TiN (titanium nitride) [Fm-3m, No. 225], helium diffusing interstitially
functional: r2SCAN+rVV10 + harmonic transition-state theory on rescaled r2SCAN geometries and vibrations
remark: not checked against measurements; most of the impurity would be trapped at vacancies, so a measured diffusivity would be lower
log10 of the diffusivity in m²/s (100 °C): -17.5
log10 of the diffusivity in m²/s (400 °C): -12.4
log10 of the diffusivity in m²/s (800 °C): -10.1
activation energy of diffusion (Arrhenius slope at 400 °C): 0.84 eV
log10 of the diffusion prefactor D0 in m²/s (400 °C): -6.1

the reaction Hf(NH3)CpCl2* → Hf(NH3)CpCl* + Cl* on Hf/N-terminated HfN(100)
functional: optB88-vdW//rev-vdW-DF2
remark: the same calculation in rev-vdW-DF2 missed its lab check; the program warned about an electronic state
activation barrier from the adsorbed reactant: 0.42 eV

polar orthorhombic (Pca21) HfO2 with Al on 6.25% of the cation sites and compensating vacancies on 1.56% of the O sites, clamped to the polar phase's (001) plane at -2% biaxial strain, in its own lowest orientation, one quasi-random Hf30Al2O63 cell
functional: HSE06 on r2SCAN+rVV10 geometries
remark: not checked against measurements
energy relative to the polar Pca21 film: -29.5 meV per formula unit

Ga2O3 (gallium oxide) [C2/m, No. 12], slip on (-201) with slip vector [010], sheared between atomic layers spaced 1.07 Å, unit-cell edges in the order b < c < a
functional: LDA on r2SCAN geometries
remark: not checked against measurements
unstable stacking fault energy (also relaxed sideways): 678 mJ/m²

the reaction MoCl5* + H* → MoCl4* + HCl* on Si-terminated tetragonal MoSi2(112) precovered with 7.3 H per nm², 1.24 nm² cell
functional: r2SCAN+rVV10//rev-vdW-DF2
remark: the same calculation in rev-vdW-DF2 missed its lab check on clean surfaces' barriers; the layer rearranges into a higher form than its reference, and a lower one may exist; it may split as it lands; the surface itself rearranges; the barrier may be too low, as DFT didn't follow the whole path; DFT didn't follow the whole path
activation barrier from the separately adsorbed reactants: 2.48 eV

WO2Br⁻ + Br dissociation channel of isolated WO2Br2⁻
functional: ωB97M-V//ωB97X-D3(BJ)
remark: not checked against measurements
dissociation energy at 0 K: 3.63 eV

pristine W(110), reaction HfCl4 → HfCl3* + Cl* at a full inhibitor layer of ethanethiol (bound by EtSH → C2H5S* + ½ H2; 6.1 per nm²), supercell area of 1.48 nm²
functional: rev-vdW-DF2//r2SCAN+rVV10
remark: not checked against measurements; an unconfirmed saddle; other bonds change too; the inhibitors move aside, over an unknown barrier
transition-state energy (relative to the separated reactants): -0.47 eV
shift of the transition-state energy by the inhibitor (inhibited less uninhibited surface, each at its best site): 2.14 eV

Al7BN8 [Cm, No. 8], phosphorus at an interstitial site (P_i), alloy with an ordered atomic arrangement
functional: G0W0 from r2SCAN + r2SCAN relaxation energies
remark: a lower state may be missing; the host's gap may be too narrow; not converged with the cell's size; not checked against measurements
transition level above valence band (+1/0): 3.40 eV
transition level above valence band (0/-1): 3.51 eV
transition level above valence band (-1/-3): 4.45 eV

Cu-Al compound Cu3Al [Pmmn, No. 59], chemical (antisite) disorder, chemical long-range order 0.00 on a scale from 0 for random to 1 for ordered, stationary atoms, mean over directions
functional: LDA + Kubo-Greenwood on PBEsol geometries
remark: not checked against measurements; over 15% unsure, as the sampled cells differ
residual resistivity: 23.2 μΩ cm

gas-phase dissociation CuCp(SMe2) → Cu(SMe2) + Cp
functional: ωB97M-V//ωB97X-D3(BJ)
remark: not checked against measurements
bond dissociation energy at 0 K: 3.43 eV

the aqueous equilibrium [Sb(OH)3] + C2H8O7P2 ⇌ [Sb(C2H6O7P2)(OH)(H2O)] + H2O, ligand, in any protonation state: 1-hydroxyethane-1,1-diphosphonate
functional: r2SCAN-D4/SMD//B3LYP-D4 with no outer waters
remark: not checked against measurements, and ωB97M-V/SMD's mean absolute error on binding constants is 8.1 log units
log10 of the equilibrium constant at 25 °C: 6.2

gas-phase dissociative electron attachment e⁻ + ZrCpBr2 → ZrBr2⁻ + Cp
functional: B2GP-PLYP-D3(BJ)//ωB97X-D3(BJ)
remark: not checked against measurements; a ground state's spin is unsure
thermochemical threshold energy at 0 K: 3.42 eV

single Mo adatom on Mo(110), with half a layer of O in threefold hollows (2×1)
functional: r2SCAN+rVV10
remark: this method missed its lab check on barriers; the adatom is metastable, as it's lower once it enters or rearranges the surface; it may sink or react before it hops
hopping diffusion barrier in the easiest direction: 0.823 eV
hopping diffusion barrier in the second easiest direction: 1.138 eV

reaction Al(CH3CH(CH2)CH3)(Cp)* → Al(Cp)* + CH3CH(CH2)CH3* on Al-terminated RuAl(100)
functional: optB88-vdW//rev-vdW-DF2
remark: the same calculation in rev-vdW-DF2 missed its lab check; the saddle has no imaginary mode on a rigid slab
activation barrier from the adsorbed reactant: 0.68 eV

Ti2N [P42/mnm], H migration by the interstitial mechanism, no tunneling, in the fastest direction, along [001], under 1 bar of H2, as if the solution stayed dilute and no compound formed
functional: RPBE + harmonic transition-state theory on rescaled r2SCAN geometries and vibrations
remark: not checked against measurements; rough, as the barrier is comparable to kT
log10 of the permeability in atoms/(m s) (800 °C): 20.0

regular network Ga-O bond near the interface of a-In3GaZn2O8 with an a-Al2O3 overlayer, 0.4 Å into the amorphous Al2O3 from interface 1, total charge 0, reaction: Ga-O + NH3 → Ga-NH2 + H-O
functional: hybrid DFT (HSE06)
remark: one path at one site in one model; the products have a lower arrangement; not checked against measurements
energy of the final state relative to the neutral site alone and NH3 in the gas: 1.96 eV